First-principles data

Task: estimate the HSE06-D3(BJ)//r2SCAN+rVV10 result for the reaction O-H* + HfCp(NMe2)3 → O-Hf(C5H5)(NMe2)2* + HNMe2 (HfCp(NMe2)3 = (cyclopentadienyl)tris(dimethylamido)hafnium) on 2×1 reconstruction of Si(100) with one OH and one H coadsorbed on each dimer and OH at the same end of every dimer in a row (1.18 nm² cell) (remark: r2SCAN+rVV10 missed its lab check on barriers).
Answer: activation energy from the adsorbed state 0.06 eV and transition-state energy referenced to the reactants at infinite separation -0.99 eV